Q: What does LAK ΔSCF on r²SCAN geometries give for an O atom (neighbours Ga at 1.93 Å (which has 5 O), Zn at 2.15 Å (4 O), In at 2.23 Å (6 O), In at 2.23 Å (4 O); 2.47 Å from the defect) at an O vacancy (charge +2; the missing O was bonded to 1 In, 1 Ga and 1 Zn; nearest metals Ga at 2.1 Å, Zn at 2.1 Å, In at 2.5 Å, Ga at 3.0 Å and Zn at 3.4 Å) in InGaZnO4 with an amorphous structure (remark: not checked against measurements; a learned potential made the glass; without the cell's charged background, about 0.2 eV higher per unit of positive charge)?
A: The oxygen 1s core-level binding energy minus its mean value in the film without defects is 0.40 eV.

Q: What does HSE06 ΔSCF on r²SCAN+rVV10 geometries give for an O atom (in C8H19N2OW; bonded to H and W; accepting an H bond from O, donating an H bond to O) of the adsorbed product of the step O-W(NtBu)2(NMe2)* + H2O → O-W(NtBu)2(OH)* + HNMe2 (earlier: W(NtBu)2(NMe2)2 binds at O-H and loses NMe2 as HNMe2) on α-cristobalite SiO2(101) with 4.9 single silanols per nm² (coverage 0.61 per nm²) (remark: not checked against measurements; the product may have lower forms)?
A: The ΔBE(O 1s) vs. gas-phase H2O (reference O bonded to 2 H) is -2.31 eV.